At the r²SCAN level, brittle cleavage parallel to the (110) crystallographic plane of ruthenium oxide in P42/mnm, #136 (rutile-type, interlayer spacing 0.70 Å at the cleavage plane, O as the top layer of each surface) (remark: alternating moments, which are left out, would lower it) shows a traction (at a rigid opening of 0.15 Å) of 23.5 GPa, a traction (at a rigid opening of 0.3 Å) of 30.9 GPa, a traction (at a rigid opening of 0.36 Å) of 31.4 GPa, a traction (at a rigid opening of 0.45 Å) of 30.6 GPa, a traction (at a rigid opening of 0.6 Å) of 27.1 GPa and a traction (at a rigid opening of 0.8 Å) of 21.3 GPa.
At the HSE level, the Au_Al defect in aluminium nitride (charge +1, spin 3/2, about C3v symmetry, nucleus: N with 4 Al at 1.89 to 1.93 Å, 3.07 Å from the atom with the most spin) shows a principal ¹⁴N hyperfine value (smallest in size) of 0.79 MHz, a principal ¹⁴N hyperfine value (middle in size) of 0.79 MHz, a principal ¹⁴N hyperfine value (largest in size) of 2.18 MHz and a core-polarization part of the isotropic ¹⁴N hyperfine coupling of -0.57 MHz.
At the r²SCAN level, Va_O-As_Ge in argutite (germanium oxide) (q = -1) (remark: the vacancy's electrons may be shared out unevenly) shows a Bader charge of O (mean over 4 atoms 2.3 Å from the defect's centre) of -1.27 e, a Bader charge of Ge (mean over 2 atoms 2.5 Å from the defect's centre) of 1.98 e, a Bader charge of O (one atom 2.9 Å from the defect's centre) of -1.24 e, a Bader charge of O (mean over 2 atoms 3.0 Å from the defect's centre) of -1.28 e, a Bader charge of Ge (mean over 2 atoms 3.1 Å from the defect's centre) of 2.59 e and a Bader charge of O (mean over 4 atoms 3.2 Å from the defect's centre) of -1.29 e.
At the r2SCAN+rVV10 level, a gain peak (mostly the antisymmetric C-H stretch of CH3 bonded to N; the higher in wavenumber of 2 such) in the infrared difference spectrum (after less before, reacting groups only, field normal to the surface, 20 cm-1 line width) of the step SiMe3(NMe2) → SiMe3* + NMe2* on bare hexagonal La2O3(0001) (1.2 nm² surface cell) (remark: such values missed their lab check in r2SCAN+rVV10; the product may have lower forms) shows a harmonic wavenumber of 3020 cm-1.
According to LAK on r2SCAN geometries, Zn2SnO4 (P4122) with 25% Ta substitution for Sn (3.1×10²¹ cm⁻³) (periodic dopants in the neutral charge state, lattice vectors of the r2SCAN-relaxed undoped host, spin-orbit effects omitted) (remark: the same calculation in HSE06 missed its lab check) has a theoretical change in the band gap on doping (between the host-like band edges) of 0.286 eV.
At the rev-vdW-DF2 level, the reaction Co(acac)3(g) + 1/3 Si3H8(g) → CoSi(s) + 9/2 C2H4(g) + 6 CO(g) + 17/6 H2(g) (acac: acetylacetonate) (remark: this method missed its lab check, putting depositions too far uphill) shows an electronic reaction energy of 9.69 eV, a reaction free energy with each gas at 1 bar (200 °C) of -0.17 eV, a reaction free energy with each gas at 1 bar (300 °C) of -1.98 eV and a reaction free energy with each gas at 1 bar (400 °C) of -3.77 eV.
According to r²SCAN, an In atom (bonded to 5 O; 3.64 Å from the defect) at an O vacancy (charge 0; the missing O was bonded to 2 Ga; nearest metals Ga at 1.7 Å, Ga at 1.7 Å, Zn at 2.7 Å, Ga at 2.9 Å and Zn at 3.1 Å) in amorphous In-Ga-Zn oxide (In:Ga:Zn = 1:4:1) (remark: not checked against measurements; a learned potential made the glass; with the core hole its sign may differ) has an initial-state In 1s binding-energy shift (relative to its element's mean in the defect-free film) of -0.61 eV and an initial-state In 1s binding-energy shift (relative to the same atom without the defect) of -0.16 eV.
According to r2SCAN+rVV10//rev-vdW-DF2, Al(C2H5)3Br* dissociation to Al(C2H5)3* + Br* on the (110) face of Al-terminated D0₂₃ (ZrAl3-type) ZrAl3 (remark: this method puts whole depositions too far uphill) has a reaction energy (each species adsorbed separately) of -0.69 eV.
According to LAK on r2SCAN geometries, an In atom (bonded to 5 O; 3.07 Å from the defect) at an O vacancy holding one H (charge +1; as H on metal; the missing O was bonded to 1 In and 3 Zn; nearest metals Zn at 1.7 Å, Zn at 2.0 Å, Zn at 2.3 Å, In at 2.8 Å and In at 3.1 Å) in amorphous ternary oxide containing indium and zinc in a mole ratio of 1 to 2 (remark: such values missed their lab check, which had only other elements; a learned potential made the glass; includes a lasting rearrangement of the glass; the sign means little, as η is near 1) has a quadrupole coupling C_Q of ¹¹⁵In of 141 MHz.
At the DD-PBE0 on HSE06 geometries level, Va_O-Zr_Hf in polar orthorhombic hafnium dioxide in Pca21, #29 (charge -1, spin 1/2, on the O site with 4 Hf at a mean 2.18 Å, about C1 symmetry, nucleus: Hf with 7 O at 2.04 to 2.22 Å, 3.93 Å from the atom with the most spin) (remark: the electron may be partly the host's own) shows a net spin on the atom (in its Voronoi cell) of 0.005 electrons.
At the r2SCAN on HSE06 geometries level, the Re_Al defect in alpha-aluminium oxide (charge -1, spin 1/2, about C1 symmetry, nucleus: O with 3 Al at 1.81 to 2.01 Å and 1 Re at 2.08 Å, 2.08 Å from the atom with the most spin) shows a quadrupole coupling eQVzz/h of ¹⁷O of 2.02 MHz and a net spin on the atom (in its Voronoi cell) of 0.048 electrons.
According to rev-vdW-DF2, the band of the O-H stretch of OH bonded to Hf and Si (one mode per cell) at the reacting site before the step O-Hf(OMe)3* + H2S → O-Hf(OMe)2(SH)* + MeOH (earlier: Hf(OMe)4 monomer binds at O-H and loses OMe as MeOH) on α-cristobalite SiO2(101) with a single-silanol density of 4.9 nm⁻² (1.6 nm² surface cell) (remark: such values missed their lab check in r2SCAN+rVV10) has a harmonic wavenumber of 3567 cm-1.